Computed values

Si on P's site in Mg2SnGeP4 in I-4 was studied in r2SCAN, against HSE06's band edges, where its defect's donor level, below the conduction-band bottom equals 1.95 eV, its defect's deepest level, from the nearer band edge equals 1.03 eV, its defect's acceptor level, above the valence-band top equals 1.03 eV, its defect's classical barrier to capture equals 1.08 eV and its peak energy of the acceptor's emission equals 1.01 eV.